Q: What does BLYP give for Nb2WTaC4 (Cm)?
A: The theoretical band gap is 0.00 eV.

Task: estimate the PBEsol+SOC result for CoNi7 (Fm-3m).
Answer: density of states within about 0.2 eV of the Fermi energy 1.539 states/eV per atom, largest local magnetic moment (spin contribution) 1.682 Bohr magnetons and maximum on-site orbital magnetic moment (absolute value) 0.090 Bohr magnetons

Task: estimate the r²SCAN+D3(BJ) result for SnPtS2Se2 (Pm) (at 6 GPa) (remark: without LO-TO splitting).
Answer: maximum zone-center phonon frequency (no LO-TO splitting) 342 cm⁻¹

Task: estimate the HSE06 result for Sc2AgAsSe2 (I-4m2).
Answer: m_e* 1.03 m_e